Computed values

When a nanosheet of La₂O₂Sb₂Se₃S is calculated with revPBE+D3(BJ) (remark: doubtful), the electron affinity is 4.69 eV.